Computed values

[r2SCAN] Br5Cs3RbTl [No. 1]: heat of formation = -1.9 eV per atom
[TM] Cs3In2O6Tl [No. 12]: heat of formation = -1.4 eV per atom
[optB86b-vdW] ZrTaSi [P4/nmm]: average volume per atom = 18 Å³/atom
[PBEsol] AlGa3Ge4Pt4 [No. 215], [001] axis strained uniaxially by -2% (remark: without LO-TO splitting): highest-frequency Γ mode without LO–TO splitting = 285 cm^-1
[GW (G0W0 from r²SCAN)] C6Si5Sn [No. 157]: computed band-gap energy = 3.3 eV
[r2SCAN] Al2Cu [No. 63]: total EPC strength λ = 0.425, mean free path l_e of conduction electrons at 300 K = 12.53 nm
[GAM] AlCuIrPd [No. 216], [110] axis strained uniaxially by +1%: DOS near E_F (about ±0.2 eV) = 0.381 states/eV per atom, mean Fermi velocity ⟨v_F⟩ = 5.309 10⁵ m/s, E(ε) − E(0) = 0.944 meV atom⁻¹, stress along the uniaxial loading direction (positive for tension) = 2.387 GPa
[LDA] AgCuGa2O4 [No. 187] (remark: without LO-TO splitting): highest-frequency Γ mode without LO–TO splitting = 760 cm^-1